Simulation summary

Crystal  Space group  System  Functional  Remark  Surface energy σ [J/m^2]  lab value
(001) rock-salt NbC surface  -  9.0-Å-thick slab  SevenNet-0 (machine-learned potential)  -  1.44  NbC (Fm-3m): mean surface energy = 2.35 J/m²
Ti-Mo compound TiMo  Cmmm  (100) surface, 10.9-Å-thick slab  WC  doubtful: it includes the strain energy of another functional's geometry  2.73  -
titanium chromium nitride Ti₃Cr₂N₅  C2/m  (100) surface, 12.6-Å-thick slab  DFT (PBEsol)  -  2.61  -
V-Pt-Ni compound VPtNi  Imm2  (110) surface, 10.8-Å-thick slab  DFT (PBE)  -  2.02  -
Li2AgAlN2  Pmn21  (100) surface, 4.8 Å film  DFT (PBE)  doubtful: the cells may differ in a second way, such as a distortion that only some of them made, so their differences needn't come from the stated change  1.01  -
(110) half-Heusler MnNiAs surface  -  4.0-Å-thick slab  SevenNet-0 (machine-learned potential)  -  1.18  -
(0001) CrSi2-type TaGe₂ surface  -  9.0-Å-thick slab  PET-OMAD-S (machine-learned potential)  doubtful  1.73  -
lithium rhodium hydride Li₄RhH₄  I4/m  (001) surface, 8.0-Å-thick slab  revPBE  doubtful: it includes the strain energy of another functional's geometry  0.62  -
(10-10) hcp Sc surface  P6₃/mmc  11.4-Å-thick slab  DFT (PBE)  doubtful: it includes the strain energy of another functional's geometry  1.21  -
scandium gallium zinc oxide ScGaZnO₄  R3m  (11-20) surface, 8.2-Å-thick slab  LDA+U  doubtful: it includes the strain energy of another functional's geometry  1.38  -
zinc tin oxide ZnSnO₃  C2/m  (100) surface, 12.6-Å-thick slab  SevenNet-0 (machine-learned potential)  -  0.56  -
cobalt nickel silicide CoNiSi₄  C2/m  (100) surface, 12.3-Å-thick slab  r2SCAN+rVV10  doubtful: it includes the strain energy of another functional's geometry  1.75  -
CdZnSeTe  P3m1  (11-20) surface, 6.5 Å film  PET-OMat-S (machine-learned potential)  -  0.13  -
(001) MoPt2-type VNi₂ surface  -  11.3-Å-thick slab  DFT (r2SCAN)  doubtful: it includes the strain energy of another functional's geometry  2.99  -
(010) Zn₆SSe₅ surface  Cm  6.0-Å-thick slab  PET-OMAD-S (machine-learned potential)  -  0.43  -
Ta-Mn compound TaMn  Cmmm  (100) surface, 8.0-Å-thick slab  DFT (PBE)  -  2.27  -